Simulation summary

Crystal	Symmetry	Case	Functional	Remark	Result
gas-phase reaction TiCp(OEt)3 → TiCp(OEt)2 + OEt	-	-	PBE0-D3(BJ)	-	Ti-O distance to the leaving ligand in the reactant 1.808 Å; total Wiberg-Mayer bond order to the leaving ligand 0.97; relaxed force constant of the bond that breaks 315 N/m; Bader charge on the leaving ligand in the reactant -0.58 e; electronic dissociation energy to unrelaxed fragments 399 kJ/mol
Pd2Si	P-62m	(10-11) surface, outer planes as cut: Si/PdSi/Si/Pd at depths of 0.0/0.5/1.0/1.2 Å	RPBE//rev-vdW-DF2	not checked against measurements	surface energy (at mid-range chemical potentials) 1.25 J/m2
neutral Si atom interacting with a neutral P atom in vacuum	-	lowest state found, impact parameter b = 0, vs. Ecm	scalar-relativistic PBE0	not checked against measurements	distance of closest approach (at 1000 eV) 0.4053 Å; distance of closest approach (at 3000 eV) 0.2447 Å
atomic silicon adsorbed on the Si-terminated (110) surface of RhSi in the B20 structure	-	unreconstructed, termination with the lowest surface energy	PBEsol + transition-state theory with r2SCAN vibrations	the same calculation in r2SCAN missed its lab check on pure metals' adatoms	log10 of the defect's own diffusion coefficient in cm²/s at 300 °C (along [001]) -7.5; log10 of the surface mass-transport diffusivity δD in cm³/s at 100 °C (along [001], stoichiometric crystal) -28.9; log10 of the surface mass-transport diffusivity δD in cm³/s at 300 °C (along [001], stoichiometric crystal) -21.9; log10 of the surface mass-transport diffusivity δD in cm³/s at 400 °C (along [001], stoichiometric crystal) -20.0
B1 MgO	-	stress-free, space group Fm-3m, pseudocubic axes a ≤ b ≤ c	r2SCAN+rVV10	-	lattice constant a 4.187 Å; lattice constant b 4.187 Å; lattice constant c 4.187 Å; volume per formula unit 18.35 Å³
Ir(acac)(CO)2 adsorbed on Si-terminated IrSi(011) (axes b < a < c)	-	acac: acetylacetonate	rev-vdW-DF2	-	shortest bond from adsorbate Ir to surface Si 2.39 Å; shortest bond from adsorbate Ir to surface Ir 2.79 Å; shortest bond from adsorbate O to surface Si 1.72 Å; shortest bond from adsorbate C to surface Ir 1.95 Å; shortest bond from adsorbate C to surface Si 2.43 Å; longest C-C bond length within the adsorbate 1.49 Å
reaction H2O + Si(OH)3(OHf(OH)3) → Si(OH)4 + Hf(OH)4 in aqueous solution	-	1 M undissociated species in pure water, implicit solvent only	r2SCAN-D4/SMD//B3LYP-D4	checked against only a few measurements	Gibbs energy of reaction at 25 °C 13.2 kJ/mol
reaction Ni(Cp)* → Ni* + (Cp)* on Al/Ni-terminated NiAl(110) precovered with 2.4 Ni(Cp) per nm²	-	supercell area of 1.64 nm²	r2SCAN+rVV10//rev-vdW-DF2	the same calculation in rev-vdW-DF2 missed its lab check on clean surfaces' barriers; the barrier may be too high, as the path starts above the reactants' lowest state; the saddle has no imaginary mode on a rigid slab; a lower path may have been missed; DFT didn't follow the whole path	activation barrier from the adsorbed reactant 1.62 eV; reverse activation barrier from the separately adsorbed products 0.85 eV
gaseous SeMe(CF3)⁺	-	doublet, cation of: methyl(trifluoromethyl)selenium	ωB97X-D3(BJ)	-	zero-point energy 1.406 eV
the gas-phase reaction SiMe3(GeH3) → SiMe3 + GeH3	-	-	CCSD(T)//PBE0-D3(BJ)	-	bond dissociation enthalpy at 298 K 318.0 kJ/mol
the reaction SiHI3* → SiI3* + H* on Si-terminated tetragonal WSi2(112)	-	-	optB88-vdW//rev-vdW-DF2	the same calculation in rev-vdW-DF2 missed its lab check; a pose with a barely broken bond is lower; further bonds break past the saddle	activation barrier from the adsorbed reactant 0.27 eV
an O vacancy near the interface of amorphous HfO2 on amorphous InGa3Zn2O8	-	0.7 Å into the amorphous InGa3Zn2O8 from interface 1, total charge +2, reaction: H in the O vacancy + H on a nearby anion → the vacancy + H2	HSE06 + transition-state theory with a kT/h prefactor	one path at one site in one model; the H2 is bound to the site; the reactants have a lower arrangement; not checked against measurements	log10 of the zero-point-corrected forward rate per second (at 125 °C) -0.2; log10 of the zero-point-corrected forward rate per second (at 400 °C) 5.4